First-principles data

Formula & Case & Method & Remark & Result \\
\hline
cubic BN (F-43m) with S on 6.25% of the N sites (5.3×10²¹ cm⁻³) & periodic array of neutral dopants, at the undoped r2SCAN lattice, no spin-orbit coupling & HSE06 on r2SCAN geometries & this method missed its lab check; the Fermi level is uncertain & Fermi level above the valence band edge 6.282 eV \\
Te-doped GaP (F-43m, 7.7×10²⁰ cm⁻³, 3.12% of P sites substituted) & periodic charge-neutral doping, pristine r2SCAN lattice constants, SOC not included & HSE06 on r2SCAN geometries & this method missed its lab check; the sampled k-points may miss some valleys & Fermi level above the valence band edge 2.431 eV; optical effective mass of the electrons 0.407 m_e; unscreened plasma energy 1.62 eV \\
Ta-substituted rutile GeO2 (P42/mnm) ([Ta] = 2.2×10²¹ cm⁻³, 6.25% of Ge sites) & periodic charge-neutral doping, pristine r2SCAN lattice constants, SOC not included & r2SCAN & the same calculation in HSE06 missed its lab check; dopant states pin the Fermi level, so the carrier count is an estimate & Fermi level above the valence band edge 3.129 eV; rise of the absorption edge 0.734 eV \\
Ge-doped InN (P63mc, 6.25% of In sites substituted, 2.0×10²¹ cm⁻³) & periodic charge-neutral doping, pristine r2SCAN lattice constants, SOC not included & r2SCAN & the same calculation in HSE06 missed its lab check & Fermi level above the valence band edge 1.979 eV; rise of the absorption edge 2.178 eV; optical effective mass of the electrons 0.580 m_e; unscreened plasma energy 2.18 eV \\
c-BN:Ge (F-43m) with Ge_B on 1.56% of B sites, 1.3×10²¹ cm⁻³ & periodic charge-neutral doping, pristine r2SCAN lattice constants, SOC not included & r2SCAN & the same calculation in HSE06 missed its lab check & Fermi level above the valence band edge 5.369 eV; optical effective mass of the electrons 0.422 m_e; unscreened plasma energy 2.08 eV \\
crystalline BAs (F-43m) containing 3.12 Si_B impurities per hundred B sites (1.1×10²¹ cm⁻³) & periodic charge-neutral doping, pristine r2SCAN lattice constants, SOC not included & LAK on r2SCAN geometries & the same calculation in HSE06 missed its lab check & Fermi level above the valence band edge 1.925 eV; optical effective mass of the electrons 0.385 m_e; unscreened plasma energy 2.02 eV \\